* NiMg7O8 [P4/mmm], magnesium vacancy diffusion, ion charge: 2, path: the easiest that leads in all three directions: r2SCAN+U on a learned potential's paths activation energy for migration in all three dimensions 2.25 eV
* GaAlP2 [R3m], Al vacancy: HSE06 (3+/+) charge transition level above the VBM 0.69 eV, (3+/+) charge transition level below the CBM 1.57 eV, (2−/3−) charge transition level above the VBM 1.50 eV, (2−/3−) charge transition level below the CBM 0.76 eV
* Be2TeSe [I-42d], beryllium vacancy: r2SCAN with HSE06 band edges (remark: further charges may be stable) (−/2−) charge transition level above the VBM 1.44 eV, (−/2−) charge transition level below the CBM 1.52 eV
* Ag3Sn [I4/mmm], (101) surface, ending in half a plane of Sn over Ag: r2SCAN mean of the two principal surface stresses (tension positive) 0.9 N/m